Simulation summary

Q: What does r²SCAN give for CaPd5Au7 (Imm2, orthorhombic)?
A: The electrons per atom (filled shells, Pd 4d) is 9.4, the band centre from the Fermi level (filled shells, Pd 4d) is -2.41 eV, the electrons per atom (filled shells, Au 5d) is 9.8 and the band centre from the Fermi level (filled shells, Au 5d) is -3.98 eV.

Task: estimate the r²SCAN result for Au5GaSn4 (P1).
Answer: electrons per atom (filled shells, Sn 5s) 1.7, band centre from the Fermi level (filled shells, Sn 5s) -6.96 eV, electrons per atom (filled shells, Sn 5p) 2.5 and band centre from the Fermi level (filled shells, Sn 5p) -3.64 eV

Q: What does r²SCAN give for Ag3GaAl3 (P6_3/m, hexagonal)?
A: The electrons per atom (filled shells, Ag 4d) is 9.7, the band centre from the Fermi level (filled shells, Ag 4d) is -5.80 eV, the electrons per atom (filled shells, Ga 4s) is 1.3, the band centre from the Fermi level (filled shells, Ga 4s) is -6.29 eV, the electrons per atom (filled shells, Ga 4p) is 2.5 and the band centre from the Fermi level (filled shells, Ga 4p) is -3.84 eV.

Task: estimate the r2SCAN+rVV10 result for C16H22Cl6F2N2Sn (P-1).
Answer: electrons per atom (filled shells, Sn 5p) 1.1, band centre from the valence band top (filled shells, Sn 5p) -3.45 eV, electrons per atom (filled shells, C 2p) 2.9, band centre from the valence band top (filled shells, C 2p) -4.52 eV, electrons per atom (filled shells, Cl 3p) 5.5 and band centre from the valence band top (filled shells, Cl 3p) -1.65 eV